According to HSE06 ΔSCF on r2SCAN geometries, a Ga atom (neighbours O at 1.82, 1.86, 1.88 and 1.90 Å; nearest metal Zn at 3.09 Å) in melt-quenched amorphous InGaZnO₄ (quench rate 270 K/ps) (undefected host, quenched structure no. 8) (remark: not checked against measurements; a learned potential made the glass) has a core-level Ga 2p binding-energy shift (relative to its element's mean in the defect-free film) of 0.08 eV.